Simulation summary

rev-vdW-DF2 + harmonic transition-state theory predicts that outward diffusion of H at the Ir(100) surface (1.7 H atoms/nm², from its most stable site up to 2.15 Å deep to that on the surface, no tunneling) (remark: the real surface reconstructs, unlike this one) has a log10 of the rate constant in s⁻¹ (200 °C) of 9.4, a log10 of the rate constant in s⁻¹ (300 °C) of 10.0 and a log10 of the rate constant in s⁻¹ (400 °C) of 10.4.
ωB97M-V without VV10//ωB97X-D3(BJ) predicts that gaseous ZrH4 (name: zirconium tetrahydride) (remark: not checked against measurements) has a mean static electronic polarizability of 7.71 Å³.
HSE06//r²SCAN+rVV10 predicts that the reaction OH(surface) + HF(g) → F(surface) + H2O(g) on hydroxylated α-Al₂O₃(0001) (15.3 μ-OH nm⁻²) after F-for-OH substitution at 0.7 nm⁻² (1.37 nm² supercell) (remark: not checked against measurements) has a mean reaction energy (from zero up to this coverage) of -0.76 eV.
r²SCAN gives Al on Ga's site at the extrinsic stacking fault on (0001) in GaN in P63mc (charge 0) (remark: not checked against measurements) a segregation energy (on the site nearest the fault plane, negative if bound) of 0.017 eV, a segregation energy (on the lowest site near the fault, negative if bound) of 0.002 eV and a change in the fault energy per 1% of sites (estimated for a dilute random solution) of 0.8 mJ/m².
harmonic transition-state theory on rev-vdW-DF2 predicts that the elementary step CH₃C(O)CHC(CH₂)O* + * → CH₂C(O)CHC(CH₂)O* + H* on Ni(111) (remark: this method missed its lab check on barriers) has a log10 of the forward rate constant in s⁻¹ (200 °C) of 7.7, a log10 of the forward rate constant in s⁻¹ (300 °C) of 8.6, a log10 of the forward rate constant in s⁻¹ (400 °C) of 9.2 and a log10 of the backward rate constant in s⁻¹ (300 °C, per site at unit coverages) of 8.1.
LAK on r²SCAN geometries gives β-Ga2O3 (C2/m) with Ta on 1.67% of the Ga sites (6.3×10²⁰ cm⁻³) (periodic array of neutral dopants, site beside 6 O, at the undoped r2SCAN lattice, no spin-orbit coupling) (remark: the same calculation in HSE06 missed its lab check) a theoretical change in the band gap on doping (between the host-like band edges) of 0.000 eV.
scalar-relativistic r²SCAN gives an isolated Ne⁰–In⁰ atom pair (lowest state identified, negative values mean the indium end is negative) a dipole moment (1.8 Å apart) of -2.41 D, a dipole moment (2 Å apart) of -1.86 D, a dipole moment (2.2 Å apart) of -1.36 D, a dipole moment (2.4 Å apart) of -0.96 D, a dipole moment (2.6 Å apart) of -0.66 D and a dipole moment (2.8 Å apart) of -0.44 D.
LAK gives the Al-for-Ru substitution in a metal-insulator-metal structure (Ru(0001) electrodes, amorphous SiO₂, 1.1 excess O per nm²) (outermost electrode layer at interface 1, site coordinated by 1 O + 9 Ru, 10.5×10¹³ cm⁻²) (remark: one site in one model; not checked against measurements) a formation energy at the electrode's Fermi level (against fcc Al and hcp Ru) of -1.55 eV.
r²SCAN on r²SCAN+rVV10 geometries gives a C atom (bonded to 3 C, and to Ti of the surface) of intact adsorbed benzaldehyde on clean TiN(100) surface (coverage 0.86 × 10¹⁴ cm⁻²) a Bader charge of C (ground state) of -0.09 e, a Bader charge of C (with the core hole, counting its charge) of -1.25 e and an adsorbate's gain of Bader electrons with the core hole (which overstates the charge transfer) of 0.72.
LDA predicts that Al-doped rutile TiO₂ with 2 Al replacing Ti and 1 O vacancy per 16 formula units (film orientation: (100), biaxial strain: +2%, space group: P1, configuration: lowest in energy found, axes: ideal rutile cell) (remark: the same calculation in PBEsol on the r2SCAN+rVV10 structure missed its lab check; the rutile cell can't hold a distortion that may lower it) has an optical permittivity along a of 6.16, an optical permittivity along b of 6.43 and an optical permittivity along c of 7.59.
r²SCAN+rVV10 gives a single molybdenum atom on the (100) face of aluminum (remark: the adatom is metastable, as it's lower once it enters or rearranges the surface; functionals disagree on its spin) a distance to the nearest Al atom (at its lowest site) of 2.52 Å, a height above the clean surface's outermost atom (at its lowest site) of 1.17 Å and a magnitude of its Hirshfeld spin moment (at its lowest site) of 1.92 μB.
transition-state theory on optB88-vdW//r²SCAN+rVV10 predicts that the reaction O-H* + MoCp2H2 → O-MoH(C5H5)2* + H2 (MoCp2H2 = bis(cyclopentadienyl)dihydridomolybdenum) on amorphous SiO₂ with 4.1 OH/nm² (A = 1.45 nm², P = 10 Pa) (remark: r2SCAN+rVV10 missed its lab check on sticking probabilities; a higher saddle may lie on the way; one patch of a glass that a learned potential made; the adsorbed and transition states count from slightly different forms of the surface; the reference surface relaxed to a lower form; the slab has a lower form; the surface rearranged as it relaxed) has a Arrhenius activation energy of the reaction from the adsorbed state (250 °C) of 1.17 eV and a log10 of the rate constant of the reaction from the adsorbed state in s⁻¹ (250 °C) of 1.7.